## Hf3ZrRu4Sb4 (space group P-43m)
r²SCAN+SOC results
cell volume per atom: 21 Å^3/atom

## LaCoSn5 (space group P4/mmm)
PBEsol results
bulk elastic modulus: 75 GPa

## MgMnNi4Au2N2 (space group I4/mmm), -3% (100) biaxial strain
r2SCAN results
remark: not the ground state
lowest zone-center optical phonon frequency (negative if imaginary): 72.32 cm-1

## Ca2PdNiZn (space group Imm2), P = 20 GPa
r²SCAN+rVV10 results
near-Fermi-level density of states (DOS, window half-width ≈ 0.2 eV): 0.422 states/eV per atom

## CoPd3 (space group P4/mmm), +2% (001) biaxial strain
CHGNet 0.3.0 (machine-learned potential) results
cell volume per atom: 14 Å^3/atom

## rhombohedral WS2, [11-20]–[0001] shear strain: +6.75%
GFN1-xTB (tight binding) results
remark: doubtful: it relaxed to a cell whose proportions differ from the given one's by over 8%
calculated minimum direct band gap: 2.041 eV
expt.: unstrained WS2 (3R, R3m): smallest direct gap 2.06 eV (77 K, A exciton transition energy, exciton binding not added)

## ordered Mg0.25Zn0.75Se0.75Te0.25 (space group P3m1)
PET-MAD-S 1.6 (machine-learned potential) results
C44: 19.72 GPa
VRH Poisson's ratio: 0.305
polycrystalline longitudinal elastic wave velocity v_l: 4.176 km s⁻¹
transverse acoustic velocity v_T in polycrystalline form: 2.213 km s⁻¹
θ_D^el: 251.6 K

## Cu2Co2PtNi (space group P4/mmm), -1% biaxial strain in the (001) plane
SevenNet-l3i5 (machine-learned potential) results
cell volume per atom: 12 Å^3/atom

## InAl3NSb3 (space group R3m)
SevenNet-0 (machine-learned potential) results
bulk elastic modulus: 49 GPa

## SnSiS2Se2 (space group C2)
SCAN+rVV10 results
formation energy from the elements: -0.5 eV per atom

## CaN2Cl2 (space group C2/m), +2.4% (001) biaxial strain
MACE-MPA-0+D3(BJ) (machine-learned potential) results
energy difference ΔE with respect to the unstrained lattice: 2.221 meV/atom
average in-plane stress (σ_xx + σ_yy)/2 (tensile > 0): 0.554 GPa

## La2Co3Ni (space group R-3m)
r2SCAN results
remark: doubtful: it relaxed to a cell whose proportions differ from the given one's by over 8%
magnetic moment: 0.5 Bohr magnetons per atom